DFT results

Q: What does HSE06 give for BaNiBiO6 (P312) (on the lattice of BaPtBiO6) (remark: doubtful: the run may have ended in a false, metastable or unconverged electronic or spin state)?
A: The wavenumber of the lowest-lying optical phonon at the Brillouin zone centre (negative if imaginary) is -1537 cm-1.

Q: What does r2SCAN give for MgCdInBi (Pmmm)?
A: The D(E) averaged from about 0.2 eV below to about 0.2 eV above E$_{F}$ is 0.361 states/eV per atom and the mean magnitude of the group velocity on the Fermi surface is 10.40 10⁵ m/s.

Task: estimate the r2SCAN result for Zn$_{3}$BeSeTe$_{3}$ (Cm).
Answer: wavenumber of the lowest-lying optical phonon at the Brillouin zone centre (negative if imaginary) 44.97 cm-1, orientationally averaged electronic relative permittivity ε$_{r}$,∞ 7.189 and directionally averaged long-wavelength refractive index 2.681

Task: estimate the QSGW result for GeSi5 (I-4m2).
Answer: computed minimum direct energy gap 1.294 eV

Task: estimate the r2SCAN result for KRbH$_{2}$Cl$_{4}$ (I422).
Answer: orientationally averaged electronic relative permittivity ε$_{r}$,∞ 2.425, directionally averaged long-wavelength refractive index 1.557 and refractive index difference n$_{e}$ − n$_{o}$ -0.118

Q: What does SOGGA11 give for niobium(V) oxide (C2/m) ([100] axis strained uniaxially by +0.8%) (remark: doubtful: it relaxed to a cell whose proportions differ from the given one's by over 8%)?
A: The computed minimum direct energy gap is 2.956 eV.
When unstrained Nb2O5 (orthorhombic, Pbam) is measured, the band gap is 3.5 eV.

Task: estimate the r2SCAN result for In$_{2}$ZnGeO$_{6}$ (R$\bar{3}$) (remark: doubtful).
Answer: c-axis lattice thermal conductivity at 300 K 3.601 W/(m·K)

Task: estimate the r2SCAN result for Gd3CuO6 (P-1).
Answer: G$_{Hill}$ 58.97 GPa, Hill-averaged Young's modulus 154.9 GPa, largest local spin magnetic moment μ$_{spin}$ 6.913 μ_B, ν$_{VRH}$ 0.313, longitudinal acoustic velocity (polycrystalline average) 5.255 km s⁻¹ and transverse sound velocity v$_{t}$ of the polycrystalline aggregate 2.742 km s⁻¹